With r²SCAN with HSE06 band edges, we obtain for a Te-on-O antisite (Te_O) in AgLaOTe (P4/nmm, no. 129) (remark: further charges may be stable) a charge-state transition level (+/0) referenced to the VBM of 0.19 eV, a charge-state transition level (+/0) under the CBM of 2.21 eV, a charge-state transition level (0/2−) referenced to the VBM of 2.00 eV and a charge-state transition level (0/2−) under the CBM of 0.40 eV.